- monoclinic Ag4Au5Cu [No. 10]: MS-B86bl DOS within ~0.4 eV of EF 0.269 states/eV per atom
- M-type GdTaO4 [C2/c], Ti substituting for Ta, 1 in 4: RS-DDH computed maximum gap around the Fermi energy 4.239 eV, computed electronic gap between occupied and empty levels 0.812 eV, total spin moment ms of the cell 27 Bohr magnetons, highest spin magnetic moment among all atomic sites 6.933 Bohr magnetons